{"compound": "Li–Be pair (neutral atoms, isolated)", "system": "lowest electronic state found, the interaction energy over the bare nuclei's repulsion", "method": "scalar-relativistic r2SCAN", "remark": "not checked against measurements", "screening function at r = 2 Å": -0.000270, "screening function at r = 2.2 Å": -0.00531}
{"compound": "otherwise H-covered Si(110)", "system": "reaction SiH2Cl* → SiH* + HCl(g) (elimination from an adsorbed fragment; the group's Cl leaves with one of its own H atoms) at two bonded surface atoms (Si-SiH2Cl and Si-H), 1.25 nm² cell", "method": "r2SCAN+rVV10", "zero-point correction to the activation barrier [eV]": -0.13, "ΔZPE of reaction (to separated products) [eV]": -0.12}
{"compound": "thermal ALD of Ni2Si on Ni-terminated δ-Ni2Si(100) (axes b < a < c) from Ni(iPr-dad)2, then SiCl4, then H2", "system": "doses: 10 Pa for 2 s then 100 Pa for 10 s then 100 Pa for 10 s, with 5 s purges, iPr-dad: 1,4-diisopropyl-1,4-diazabutadiene", "method": "a mean-field microkinetic model on rev-vdW-DF2 (worse than guessing on published processes)", "remark": "this model missed its lab check; growth from the precursor alone may be false; the model has no sink for the precursor's carbon, so any that stays limits growth; self-limited growth", "net growth per cycle (GPC) of Ni at 300 °C [atoms/nm²]": 4.8, "net growth per cycle (GPC) of Si at 300 °C [atoms/nm²]": 1.9}
{"compound": "bare W(110) slab", "system": "reaction Hf(OtBu)4 → C16H35HfO4* + H* (by C-H scission; Hf(OtBu)4 = tetrakis(tert-butoxo)hafnium), 1.48 nm² cell", "method": "r2SCAN+rVV10", "remark": "this method missed its lab check on barriers", "activation barrier relative to the adsorbed state [eV]": 0.48, "transition-state energy relative to the separated reactants [eV]": -2.91}
{"compound": "an isolated pair of neutral Re and Au atoms", "system": "lowest electronic state found, relative to the separate atoms", "method": "scalar-relativistic Hartree-Fock", "remark": "not checked against measurements; lacks spin-orbit coupling, which matters here", "interaction energy at a separation of 1.8 Å [eV]": 10.76, "interaction energy at a separation of 2 Å [eV]": 3.928, "interaction energy at a separation of 2.2 Å [eV]": 0.865, "interaction energy at a separation of 2.4 Å [eV]": -0.437}
{"compound": "3-monolayer WS₂ film with AbA–BcB–CaC stacking order", "system": "sites lettered from the bottom, anions in capitals", "method": "LDA", "remark": "not checked against measurements; the LDA lacks long-range dispersion", "binding energy per pair of adjacent layers [meV/Å²]": 12.13}
{"compound": "Al_W substitutional defect in amorphous Ru₄₆W₂₈N₂₆", "system": "mean over sites", "method": "r²SCAN", "remark": "not checked against measurements; a learned potential made the glass; some hops end in hardly any well; only 1 site gave a value; sites were chosen for an easy hop of the host's atom", "activation barrier for a jump into an adjacent vacant W site [eV]": 0.31, "ΔEa vs W self-diffusion, vacancy hop (barrier difference − binding) [eV]": -1.12}
{"compound": "splitting of chemisorbed CH₂C(CH)C(CH₂)CH₂ into adsorbed CH₂C(C)C(CH₂)CH₂ and a hydrogen adatom on Al-terminated RuAl(100)", "method": "harmonic transition-state theory on optB88-vdW//rev-vdW-DF2", "remark": "the same calculation in rev-vdW-DF2 missed its lab check on barriers", "log10(kf/s⁻¹) at 200 °C": -1.7, "log10(kf/s⁻¹) at 300 °C": 1.0, "log10(kf/s⁻¹) at 400 °C": 2.8, "log10(k_rev/s⁻¹) at 300 °C, per site at unit coverages": 5.8}
{"compound": "amorphous In-Ga-Zn oxide (In:Ga:Zn = 5:1:6)", "system": "O atom (bonded to 2 In and 2 Zn; 3.23 Å from the defect) at an O vacancy (charge +2; the missing O was bonded to 2 In and 2 Zn; nearest metals In at 2.5 Å, Zn at 2.6 Å, Zn at 2.6 Å, Zn at 2.6 Å and In at 2.7 Å)", "method": "HSE06 on r2SCAN geometries", "remark": "such values missed their lab check; a learned potential made the glass", "¹⁷O quadrupolar coupling constant C_Q [MHz]": 3.60}
{"compound": "Si3N4 on the polar faces of Al0.25Ga0.75N", "system": "N atom (bonded to 2 Al at 1.89 to 1.92 Å and 2 Ga at 1.94 to 1.96 Å; 1.9 Å from the defect's centre; 1.3 Å into the Al0.25Ga0.75N from the interface at the metal face (0001) of Al0.25Ga0.75N) at an Al dangling bond (backed by three N) (charge 0; spin moment 1 μB; 0.7 Å into the Al0.25Ga0.75N from the interface at the metal face (0001) of Al0.25Ga0.75N) in a stack", "method": "r2SCAN ΔSCF on HSE06 geometries", "remark": "atoms' shifts narrowly missed their lab check; one small model of the interface; the mean of any spin-split line", "N 1s XPS chemical shift relative to the average binding energy inside defect-free Al₀.₂₅Ga₀.₇₅N [eV]": -0.17}
{"compound": "Pt (platinum)", "space_group": "#225", "system": "Nᵢ, most stable site, N next to 4 Pt, N taken from NH3 with release of H2", "method": "r2SCAN+rVV10 on rescaled r2SCAN geometries", "remark": "the same calculation in r2SCAN missed its lab check on heats of solution; run without spin, though r2SCAN would give the crystal moments", "E_sol (no ZPE) [eV]": 2.92, "ΔE_sol (with r2SCAN ZPE correction) [eV]": 2.53}
{"compound": "alpha-silicon nitride", "space_group": "#159", "system": "Taᵢ, in the growth that favours it most, with chemical potentials relative to the elements of -0.8 eV for Ta", "method": "r2SCAN with HSE06 band edges", "remark": "a lower state may be missing; not checked against measurements", "formation energy (EF = Eg/2) [eV]": 6.42}
{"compound": "CaF₂(111) surface", "system": "reaction Ca* + 2 F* + SiCl4(g) → Ca vacancy + CaFCl(g) + SiFCl3(g) at a top Ca atom (originally bonded to 7 F), 1.52 nm² cell", "method": "ωB97M-V//r2SCAN+rVV10", "remark": "r2SCAN+rVV10 missed its lab check on which materials etch", "overall energy of reaction per atom etched [eV]": 5.84}
{"compound": "amorphous oxide of In and Ga in the atomic ratio 3:1", "system": "In atom (neighbours O at 2.16, 2.19, 2.20, 2.21 and 2.25 Å; H at 1.81 Å; nearest metal In at 3.24 Å; 1.81 Å from the defect) at interstitial H (charge -1; as H on metal; nearest metals In at 1.8 Å, In at 2.1 Å, In at 3.1 Å, In at 3.5 Å and In at 3.7 Å)", "method": "HSE06 on r2SCAN geometries", "remark": "such values missed their lab check, which had only other elements; a learned potential made the glass; usually not the lowest form at this charge; the sign means little, as η is near 1", "C_Q(¹¹⁵In) [MHz]": -216, "quadrupolar asymmetry": 0.97}
{"compound": "initially bare NiAl(110), after adsorbing 8.7 S per nm²", "system": "reaction 1/2 S2(g) → S(surface), 0.92 nm² cell", "method": "rev-vdW-DF2//r2SCAN+rVV10", "remark": "r2SCAN+rVV10 missed its lab check; a rebuilt layer, which a real surface needn't reach", "mean reaction energy between zero coverage and this coverage [eV]": -2.11, "interval-averaged reaction energy (coverage from 4.3/nm² to the current coverage) [eV]": -1.81}
{"compound": "transition state 2 for aqueous-phase rupture of the Si–O bond by HF plus H₃O⁺ in a Si(OH)₃-OSi(OH)F₂ cluster representing SiO₂", "system": "3 further explicit waters, etchant at 1 mol/L, its parts already together, associative path; at this point: H transfer", "method": "ωB97M-V/SMD//B3LYP-D4", "Si-O Wiberg bond order (bond to the leaving group)": 0.55, "intrinsic atomic orbital (IAO) charge on the Si center [e]": 1.95, "IAO partial charge of the leaving oxygen atom [e]": -1.04}